When PdCo3Si4 (space group R3, no. 146) is calculated with PET-OMAD-S (machine-learned potential), the elastic constant C44 is 84.78 GPa, the Poisson's ratio (Hill average) is 0.316, the longitudinal speed of sound in a polycrystal is 6.793 km/s, the transverse speed of sound in a polycrystal is 3.525 km/s and the elastic Debye temperature is 522.9 K. When HfTa3Nb4 (space group P4/mmm) is calculated with PET-OMat-S (machine-learned potential), the elastic constant C44 is 10.88 GPa, the Poisson's ratio (Hill average) is 0.449, the longitudinal speed of sound in a polycrystal is 3.853 km/s, the transverse speed of sound in a polycrystal is 1.169 km/s and the elastic Debye temperature is 149.4 K. We ran PET-OMAD-S (machine-learned potential) on NaTlAg2Te2 (space group P-3m1, no. 164) and found that its elastic constant C44 is 13.06 GPa, its Poisson's ratio (Hill average) is 0.304, its longitudinal speed of sound in a polycrystal is 2.682 km/s, its transverse speed of sound in a polycrystal is 1.424 km/s and its elastic Debye temperature is 158.1 K. We ran HSE06 on SrCaAuP (space group F-43m, no. 216) and found that its elastic constant C44 is 16.40 GPa, its Poisson's ratio (Hill average) is 0.281, its longitudinal speed of sound in a polycrystal is 3.809 km/s, its transverse speed of sound in a polycrystal is 2.101 km/s and its elastic Debye temperature is 238.8 K. We ran MACE-MPA-0 (machine-learned potential) on Li2Sr2PAs (space group P-6m2, no. 187) and found that its elastic constant C44 is 30.65 GPa, its Poisson's ratio (Hill average) is 0.215, its longitudinal speed of sound in a polycrystal is 4.899 km/s, its transverse speed of sound in a polycrystal is 2.951 km/s and its elastic Debye temperature is 341.0 K. When TiWAlC (space group P-3m1) is calculated with PET-MAD-S 1.6 (machine-learned potential), the elastic constant C44 is 134.8 GPa, the Poisson's ratio (Hill average) is 0.208, the longitudinal speed of sound in a polycrystal is 6.091 km/s, the transverse speed of sound in a polycrystal is 3.697 km/s and the elastic Debye temperature is 509.7 K. When NbIrP (space group P-62m, no. 189) is calculated with PET-MAD-S 1.6 (machine-learned potential), the elastic constant C44 is 88.13 GPa, the Poisson's ratio (Hill average) is 0.316, the longitudinal speed of sound in a polycrystal is 5.651 km/s, the transverse speed of sound in a polycrystal is 2.929 km/s and the elastic Debye temperature is 399.5 K. We ran HSEsol on KIBr2 (space group R-3m, no. 166) and found that its elastic constant C44 is 6.43 GPa. When Ni3ZnAl2 (space group P4/mmm) is calculated with MACE-MPA-0 (machine-learned potential), the elastic constant C44 is 110.2 GPa and the Poisson's ratio (Hill average) is 0.337. We ran MACE-MPA-0 (machine-learned potential) on Ag2CuIn (space group Pmm2) (remark: doubtful: it relaxed to a cell whose proportions differ from the given one's by over 8%) and found that its elastic constant C44 is 34.55 GPa and its Poisson's ratio (Hill average) is 0.416. When LaLuO3 (space group P-6m2, no. 187) is calculated with PET-OMat-S+D3(BJ) (machine-learned potential), the elastic constant C44 is 22.43 GPa, the Poisson's ratio (Hill average) is 0.360, the longitudinal speed of sound in a polycrystal is 4.995 km/s, the transverse speed of sound in a polycrystal is 2.333 km/s and the elastic Debye temperature is 289.6 K. We ran MACE-MPA-0 (machine-learned potential) on La2LuO3 (space group P-3m1, no. 164) and found that its elastic constant C44 is 62.53 GPa, its Poisson's ratio (Hill average) is 0.298, its longitudinal speed of sound in a polycrystal is 4.834 km/s, its transverse speed of sound in a polycrystal is 2.591 km/s and its elastic Debye temperature is 344.6 K.